Calculations on HfMoSeTe3 in P3m1 (+2% biaxial strain in the (0001) plane) with PBE yield a DOS within ~0.2 eV of E$_{F}$ of 0.227 states/eV per atom.
With rSCAN, we obtain for NbMoCN in C2 (-1% biaxial strain in the (001) plane) a DOS within ~0.2 eV of E$_{F}$ of 0.151 states/eV per atom, a strain energy E$_{s}$ of 4.967 meV atom⁻¹ and a direction-averaged in-plane stress σ$_{ip}$ (positive for tension) of -7.489 GPa.
With SCAN, we obtain for orthorhombic La$_{2}$ScTa in Pmm2, No. 25 a DOS within ~0.2 eV of E$_{F}$ of 1.131 states/eV per atom and an avg. Fermi velocity v$_{F}$ of 2.706 10⁵ m/s.
Calculations on Zr2OsCu in P4/mmm (+1.6% uniaxial strain along [110]) with PBEsol (remark: doubtful: the differences between the cells may be largely numerical noise or rounding) yield a DOS within ~0.2 eV of E$_{F}$ of 0.806 states/eV per atom and an avg. Fermi velocity v$_{F}$ of 3.274 10⁵ m/s.
Calculations on orthorhombic TaRuIrCo in Pmmm, No. 47 (-0.8% [100] uniaxial strain) with r²SCAN yield a DOS within ~0.2 eV of E$_{F}$ of 0.817 states/eV per atom, an avg. Fermi velocity v$_{F}$ of 3.942 10⁵ m/s, a strain energy E$_{s}$ of 0.663 meV atom⁻¹ and an axial stress under uniaxial loading (tensile positive) of -1.885 GPa.
With PBEsol, we obtain for trigonal IrNi$_{3}$Si$_{2}$ in P$\bar{3}$m1, No. 164 (cell parameters taken from CoNi$_{3}$Si$_{2}$) a DOS within ~0.2 eV of E$_{F}$ of 0.371 states/eV per atom.
With SCAN, we obtain for Heusler MnNi$_{2}$Ge in Fm$\bar{3}$m, No. 225 (under 2.5 GPa) a DOS within ~0.2 eV of E$_{F}$ of 0.529 states/eV per atom, an avg. Fermi velocity v$_{F}$ of 5.146 10⁵ m/s, a spin polarization around the Fermi energy of -18.76 % and a largest atomic spin magnetic moment of 3.771 μ_B.
With PBE, we obtain for rhombohedral CoCu$_{2}$Al in R3m, No. 160 (remark: doubtful) a DOS within ~0.2 eV of E$_{F}$ of 0.648 states/eV per atom.
Calculations on B2 CuPd in Pm-3m with SCAN (remark: doubtful) yield a DOS within ~0.2 eV of E$_{F}$ of 0.628 states/eV per atom.
Calculations on a nanosheet of NbSe$_{2}$ (isotropic in-plane strain of +1.5%) with WC yield a DOS within ~0.2 eV of E$_{F}$ of 0.880 states/eV per atom.
Calculations on CoVN2 in R-3m with PBE yield a DOS within ~0.2 eV of E$_{F}$ of 0.528 states/eV per atom, an avg. Fermi velocity v$_{F}$ of 2.664 10⁵ m/s, a spin polarization around the Fermi energy of 39.04 % and a largest atomic spin magnetic moment of 1.051 μ_B.
Calculations on tetragonal SiZrCN in P4/mmm, No. 123 with AM05 yield a DOS within ~0.2 eV of E$_{F}$ of 0.165 states/eV per atom and an avg. Fermi velocity v$_{F}$ of 10.76 10⁵ m/s.
Calculations on monoclinic TiPtSe$_{4}$ in P2/m, No. 10 (under 8 GPa) with r²SCAN+rVV10 (remark: doubtful) yield a DOS within ~0.2 eV of E$_{F}$ of 0.178 states/eV per atom.
Calculations on monoclinic TaNb$_{3}$As$_{2}$Bi$_{2}$ in Cm, No. 8 with r²SCAN+rVV10 yield a DOS within ~0.2 eV of E$_{F}$ of 0.264 states/eV per atom.
Calculations on trigonal PbSi$_{2}$CGe$_{2}$ in P3m1, No. 156 (cell parameters taken from SnSi$_{2}$CGe$_{2}$) with PBE yield a DOS within ~0.2 eV of E$_{F}$ of 0.272 states/eV per atom.
Calculations on In2PSb in R3m (at 8 GPa) with r²SCAN yield a DOS within ~0.2 eV of E$_{F}$ of 0.017 states/eV per atom.
With PBE, we obtain for Mn2PdPtNi4 in Pmm2 a DOS within ~0.2 eV of E$_{F}$ of 0.966 states/eV per atom, a spin polarization around the Fermi energy of 11.14 % and a largest atomic spin magnetic moment of 3.412 μ_B.
Calculations on monoclinic Co$_{3}$Pt$_{2}$Ni$_{3}$ in Pm, No. 6 (+1.5% [010] uniaxial strain) with PBEsol yield a DOS within ~0.2 eV of E$_{F}$ of 1.171 states/eV per atom, a spin polarization around the Fermi energy of -71.02 %, a largest atomic spin magnetic moment of 1.800 μ_B, a strain energy E$_{s}$ of 2.704 meV atom⁻¹ and an axial stress under uniaxial loading (tensile positive) of 4.578 GPa.
With PW91, we obtain for cubic ScSn$_{3}$Si$_{4}$ in Pm$\bar{3}$m, No. 221 (under biaxial strain of -1.5% in the (001) plane) a DOS within ~0.2 eV of E$_{F}$ of 0.599 states/eV per atom.
With LDA, we obtain for orthorhombic BaSrNbZrO$_{6}$ in Pmmm, No. 47 a DOS within ~0.2 eV of E$_{F}$ of 0.239 states/eV per atom.
Calculations on Mn3CoNi4 in Cmmm with LDA yield a DOS within ~0.2 eV of E$_{F}$ of 1.132 states/eV per atom, a spin polarization around the Fermi energy of -14.58 % and a largest atomic spin magnetic moment of 3.187 μ_B.
Calculations on CoNiCu2 in P4mm with SCAN yield a DOS within ~0.2 eV of E$_{F}$ of 0.687 states/eV per atom, a spin polarization around the Fermi energy of -54.27 % and a largest atomic spin magnetic moment of 1.901 μ_B.
Calculations on hexagonal TiTaSi$_{2}$ in P$\bar{6}$m2, No. 187 (sheared by +3.38% between the [11$\bar{2}$0] and [0001] axes) with PBEsol yield a DOS within ~0.2 eV of E$_{F}$ of 0.422 states/eV per atom, an avg. Fermi velocity v$_{F}$ of 6.509 10⁵ m/s, a strain energy E$_{s}$ of 6.718 meV atom⁻¹ and a tangential stress of 4.175 GPa.
With r²SCAN, we obtain for cubic Cr$_{3}$Ge in Pm$\bar{3}$n, No. 223 (under biaxial strain of +2% in the (001) plane) a DOS within ~0.2 eV of E$_{F}$ of 0.777 states/eV per atom.